HfZrO4 in P21, Li on Hf's site, an ordered alloy
functional: HSE06
distance from the Li atom to its nearest neighbour, O (charge -3): 2.01 Å
displacement of the Li atom from the lattice site (charge -3): 0.34 Å

O adsorbed on clean Nb(110), coverage 6.5 nm⁻², reaction 1/2 O2(g) → O(surface), A = 0.92 nm² per surface cell
functional: RPBE//r²SCAN+rVV10
remark: r2SCAN+rVV10 missed its lab check
mean reaction energy (from zero up to this coverage): -4.41 eV
mean reaction energy (from 4.3 per nm² up to this coverage): -4.21 eV

hydroxyl-terminated monoclinic HfO2 (-111) (terminal OH: 2.3 nm⁻², bridging OH: 2.3 nm⁻², H2O: 2.3 nm⁻²), intact adsorbed SiMe3Cl, 0.76 nm⁻² coverage
functional: r²SCAN on r²SCAN+rVV10 geometries
shift of the vacuum level by the adsorbate (relative to the adsorbate-free surface): -0.60 eV

H interstitial in amorphous In-Sc-O (In:Sc = 5:1), electron chemical potential at the CBM, 11 sampled sites that can bind excess electrons
functional: HSE06 (relaxed in HSE06)
remark: a learned potential made the glass; not checked against measurements
share of sites whose stable charge is +1: 100 %

W(110) (clean surface), ordered monolayer of the carboxylic acid C19H38O2 (R-COOH → RCOO* + ½ H2, R = octadecyl)
functional: BEEF-vdW on rev-vdW-DF2 geometries
remark: this kind of calculation missed its lab check; at one density or more, a carboxylate has bent over, and binds through its carbon too
packing density with the lowest energy per molecule (out of 3.54, 4.04 and 4.72): 3.54 molecules/nm²

the aqueous cleavage of the Si-O bond of Si(CH3)2(OH)-OH (a cluster model of a low-k organosilicate) by water (helped by H3PO4), 3 further explicit waters, etchant at 1 mol/L, direct path with no adduct
functional: r²SCAN-D4/SMD//B3LYP-D4
remark: this method missed its lab check
Gibbs energy barrier at 25 °C (largest rise from the reactants or any minimum reached first): 83.6 kJ/mol
log10 of the Eyring rate per bond in s⁻¹ (25 °C, 1 mol/L of etchant): -1.9

F-43m GaP containing 7.7×10²⁰ cm⁻³ of Sn_Ga defects (3.12% of Ga sites), periodically repeated neutral dopants, lattice constants fixed at the undoped r2SCAN values, no SOC
functional: LAK on r²SCAN geometries
remark: not checked against measurements
energy of the conduction valley at L relative to the band edge (undoped host): 0.230 eV
change on doping in the energy of the conduction valley at L relative to the band edge: 0.009 eV
energy of the conduction valley at Γ relative to the band edge (undoped host): 0.665 eV
change on doping in the energy of the conduction valley at Γ relative to the band edge: 0.013 eV

AlN, pair made of an Y substitutional on Al and a Zn substitutional on Al, charge 0, spin 1/2, about Cs symmetry, nucleus: Al with 4 N at 1.85 to 1.89 Å, 1.87 Å from the atom with the most spin, mean of 2 alike
functional: HSE06
remark: the isotropic part lacks core polarization
isotropic ²⁷Al hyperfine coupling a: -23.3 MHz
axial ²⁷Al hyperfine coupling b (A∥ = a + 2b): 0.62 MHz

the reaction Mo(CH2CHCH2)4* → Mo(CH2CHCH2)3(CH2CHCH)* + H* on Mo(110) precovered with 9.1 CO per nm², 1.75 nm² cell
functional: rev-vdW-DF2
remark: this method missed its lab check on clean surfaces' barriers; a lower path may have been missed
energy of the transition state relative to the gas-phase reactant: -0.49 eV

In-Ga-Zn oxide (amorphous, 1:2:1 metal atomic ratio), Ga atom (neighbours O at 1.97, 1.99, 2.00 and 2.00 Å; H at 1.57 Å; nearest metal Ga at 2.99 Å; 1.57 Å from the defect) at interstitial H (charge -1; as H on metal; nearest metals Ga at 1.6 Å, Ga at 2.7 Å, Ga at 2.9 Å, Zn at 3.2 Å and Zn at 3.4 Å)
functional: LAK on r²SCAN geometries
remark: such values missed their lab check; a learned potential made the glass; usually not the lowest form at this charge
quadrupole coupling C_Q of ⁷¹Ga: -34.1 MHz
field-gradient asymmetry η: 0.62

3rd TS of Ga-Sb scission in GaSb wet etching (etchant HBr, water solvent, cluster model GaCl2(H2O)-SbH2), 3 further explicit waters, etchant at 1 mol/L, its parts already together, a path on which the metal first binds the new group; at this point: Ga-Sb breaks
functional: B3LYP-D4/C-PCM
remark: the vibrations don't confirm a saddle
Ga-Sb distance (bond to the leaving group): 3.298 Å
magnitude of the imaginary frequency: 26 cm-1

Ga-Zn-O in the amorphous phase (Ga:Zn at. ratio 2:1), Ga atom (bonded to 4 O; 3.56 Å from the defect) at an O vacancy holding one H (charge +1; as H on metal; the missing O was bonded to 3 Ga; nearest metals Ga at 1.6 Å, Ga at 2.2 Å, Ga at 2.7 Å, Zn at 3.2 Å and Ga at 3.5 Å)
functional: LAK on r²SCAN geometries
remark: such values missed their lab check; a learned potential made the glass
quadrupole coupling C_Q of ⁷¹Ga: -9.5 MHz

CoH(PF3)4* → Co(PF3)4* + H* on Cl-precovered Co/Si-terminated CoSi(100) (6.4 Cl/nm²), lateral cell area: 1.56 nm²
functional: RPBE//rev-vdW-DF2
remark: the reactant is unbound in this method, so this means little
activation barrier from the adsorbed reactant: 2.18 eV

a bilayer of BiTeBr (Te-Bi-Br from the bottom) on BiTeBr (Br-Bi-Te from the bottom) in AcB AcB stacking, sites lettered from the bottom, anions in capitals
functional: HSE06 on r²SCAN+rVV10 geometries
remark: not checked against measurements
valence band maximum relative to the vacuum above (at Γ): -6.529 eV
share of the valence band maximum on layer 1 from the bottom: 50 %
share of the valence band maximum on layer 2 from the bottom: 50 %
conduction band minimum relative to the vacuum above (at Γ): -4.817 eV
share of the conduction band minimum on layer 1 from the bottom: 50 %
share of the conduction band minimum on layer 2 from the bottom: 50 %

A-type La2O3, pair made of a Si substitutional on La and interstitial H, charge +1, spin 1/2, about C1 symmetry, nucleus: Si with 4 O at 1.64 to 1.67 Å, part of the defect, 4.07 Å from the atom with the most spin
functional: r²SCAN on HSE06 geometries
remark: this charge is never the stable one; probably depends on the cell's size
net spin on the atom (in its Voronoi cell): 0.003 electrons

threefold-coordinated Ga atom with one dangling bond and three As neighbours, near the interface between Al2O3 and In0.5Ga0.5As(110), 1.2 Å into the In0.5Ga0.5As from interface 1, the upper (110) face of In0.5Ga0.5As against Al2O3, total charge 0, reaction: Ga-H → bare Ga + H on a nearby anion
functional: r2SCAN
remark: one path at one site in one model; only H's modes are counted; not checked against measurements
zero-point correction to the forward barrier (with hydrogen): -0.056 eV
zero-point correction to the forward barrier (with deuterium): -0.040 eV
zero-point correction to the reverse barrier (with hydrogen): -0.181 eV
zero-point correction to the reverse barrier (with deuterium): -0.128 eV
zero-point correction to the reaction energy (with hydrogen): 0.125 eV
zero-point correction to the reaction energy (with deuterium): 0.088 eV

gaseous Ru(OAc)2, name: bis(acetato)ruthenium
functional: G0W0@ωB97X-D3(BJ)//ωB97X-D3(BJ)
remark: not checked against measurements
binding energy of occupied level 13 (counted from the highest, with levels of like energy grouped): 14.6 eV
binding energy of occupied level 14 (counted from the highest, with levels of like energy grouped): 16.2 eV
binding energy of occupied level 15 (counted from the highest, with levels of like energy grouped): 16.4 eV
binding energy of occupied level 16 (counted from the highest, with levels of like energy grouped): 16.8 eV
binding energy of occupied level 17 (counted from the highest, with levels of like energy grouped): 18.5 eV
binding energy of occupied level 18 (counted from the highest, with levels of like energy grouped): 24.4 eV

monoclinic (P21/c) Hf0.25Zr0.75O2 with Y on 6.25% of the cation sites and compensating vacancies on 1.56% of the O sites, stress-free, one quasi-random Zr23Hf7Y2O63 cell
functional: PBEsol
remark: not checked against measurements
mean optical permittivity: 5.11

a free-standing (100) film of 8 cation layers cut from rock salt (Fm-3m) ZnO, 2×2 cell, with 2 H2O taken up on each face per 36 Å² cell
functional: r²SCAN+rVV10
remark: not checked against measurements
mean bond length of O bound to 4 cations (at the surface): 2.08 Å
mean Bader charge of O bound to 4 cations (at the surface): -1.29 e
mean bond length of O bound to 5 cations (at the surface): 2.13 Å
mean Bader charge of O bound to 5 cations (at the surface): -1.29 e
mean bond length of H2O bound to 1 cation (at the surface): 2.25 Å
mean Bader charge of H2O bound to 1 cation (at the surface): 0.01 e

zinc-blende BP, interstitial Pt
functional: DD-RSH-CAM
remark: a lower state may be missing; unreliable, as a larger cell changes the relaxation energy greatly; this method missed its lab check on levels
relaxation energy (electron capture at charge +1): 0.41 eV
mean phonon energy (electron capture at charge +1): 40 meV

elementary reaction ZrCl4(ads) + SiCl3(ads) → ZrCl3(ads) + SiCl4(ads) on the Si-terminated (021) surface of ZrSi2 in the c < a < b setting
functional: harmonic transition-state theory on optB88-vdW//rev-vdW-DF2
remark: the same calculation in rev-vdW-DF2 missed its lab check on barriers; close to its periodic image, so may depend on the cell's size; a lower path, on which other bonds change too, may exist; further bonds break past the saddle
log10 of the forward rate constant in s⁻¹ (200 °C, per site at unit coverages): -3.4
log10 of the forward rate constant in s⁻¹ (300 °C, per site at unit coverages): -0.5
log10 of the forward rate constant in s⁻¹ (400 °C, per site at unit coverages): 1.4
log10 of the backward rate constant in s⁻¹ (300 °C, per site at unit coverages): 7.3

amorphous SiO2 film with TaN(001) top and bottom electrodes and 4.0 × 10¹⁴ cm⁻² of extra oxygen, interstitial O (3.3 Å into the electrode from the electrode's outer plane; nearest its centre are O at 0.0 Å, Ta at 2.0 Å and Ta at 2.0 Å) in a stack
functional: PBEsol on r²SCAN geometries
remark: atoms' shifts narrowly missed their lab check; one small model of the interface; includes a wider rearrangement of the stack
initial-state Ta 4f binding-energy shift caused by the defect (mean over 2 atoms 3.5 Å from the defect's centre): 0.04 eV

amorphous In-Ga-Zn oxide (In:Ga:Zn = 1:4:1), O atom (bonded to 2 Ga and 1 Zn; 3.44 Å from the defect) at interstitial H (charge -1; as a hydroxyl; nearest metals Ga at 2.4 Å, Zn at 2.4 Å, Ga at 2.5 Å, Ga at 2.5 Å and In at 2.8 Å)
functional: HSE06 on r²SCAN geometries
remark: such values missed their lab check; a learned potential made the glass; metals trap two of the electrons, and in HSE06 such forms are almost never as stable as charge +1
quadrupole coupling C_Q of ¹⁷O: 5.37 MHz

cubic ZrN in Fm-3m, interstitial B, kick-out geometry (lowest energy), B in the N site with the ejected N nearby, 1 N neighbours of B, host N moved off lattice positions
functional: r2SCAN
vibrational energy ħω of B in the fixed host (lowest of three modes): 72 meV
vibrational energy ħω of B in the fixed host (middle of three modes): 72 meV
vibrational energy ħω of B in the fixed host (highest of three modes): 109 meV

cluster of 6 Zn atoms on a single layer of 1T-SnS2, unreacted with the surface
functional: rev-vdW-DF2
remark: the same calculation in r2SCAN+rVV10 missed its lab check; the flat form isn't level
energy of the heaped or upright form less the flat-lying form: -0.01 eV

the gas-phase protolysis Si(NH2)(OCH3)3 + NH3 → Si(NH2)2(OCH3)2 + CH3OH
functional: ωB97X-D3(BJ)
reaction entropy at 298 K and 1 bar: 12.6 J/(mol K)
zero-point contribution to the reaction enthalpy: 0.8 kJ/mol

GaSb, pair made of interstitial H and interstitial H, charge 0, C1 but nearly Cs symmetry, local vibrational mode: the 3rd highest of 4, mainly a rattling of the whole H2 molecule
functional: HSE06 at r²SCAN's lattice
harmonic wavenumber (64-site cell, one k-point): 624 cm-1

Si atom dissolved interstitially in amorphous W2C, largest interstitial voids as initial sites, relaxed, arithmetic mean over sites
functional: RPBE on r²SCAN geometries
remark: not checked against measurements; a learned potential made the glass; an estimate, as the glass settled further at some sites; the glass settled further at some sites
solution energy (against bulk Si): 0.44 eV

Si3N4(0001) (β phase, OH: 6.0 nm⁻², NH: 6.0 nm⁻²), C atom (in C12H33HfN4; bonded to 3 H and N; C-N 1.48 Å) of reacted Hf(NEtMe)4 (turned into C12H33HfN4 (with H from the slab, on O)), 0.67 nm⁻² coverage
functional: HSE06 ΔSCF on r²SCAN+rVV10 geometries
remark: its lab check passed, but had no case like this; the surface is metastable, as it has a lower form; other products may be lower
core-level C 1s binding energy (from the vacuum level of the adsorbate-free surface, calibrated to one measured line): 291.73 eV

InGaZnO4 in P2/m, Mg on Zn's site next to W on In's site, Ga and Zn ordered in rows, charge +1, spin 1, on the In site with 6 O at a mean 2.19 Å, about C1 symmetry, nucleus: Zn with 4 O at 1.96 to 2.04 Å, 3.55 Å from the atom with the most spin
functional: PBEsol on HSE06 geometries
remark: sensitive to the k-mesh; the isotropic part lacks core polarization
isotropic ⁶⁷Zn hyperfine coupling a: 2.70 MHz
axial ⁶⁷Zn hyperfine coupling b (A∥ = a + 2b): 0.16 MHz

CH3CH(CH2)CH3* → CH3C(CH2)CH3* + H* on Al-terminated θ-CuAl2(001) with 8.2 N/nm² preadsorbed, lateral cell area: 1.46 nm²
functional: RPBE//rev-vdW-DF2
remark: the layer has a lower arrangement that the search missed; the surface itself rearranges; the layer rearranges into a higher form than its reference, and a lower one may exist; the search may have missed a lower arrangement of the layer; may include a further rebuilding of the surface
energy of the transition state less that on the clean surface, both relative to the gas: 0.30 eV

wurtzite GaN in P63mc, Li on Ga's site next to Zn on Ga's site, net spin 2 μB at charge +1 and 1 μB at charge 0
functional: r2SCAN
remark: the spin is unsure
mass-weighted displacement ΔQ between the charge states (+1/0): 1.92 amu^½ Å
largest displacement of an atom between the charge states (+1/0): 0.11 Å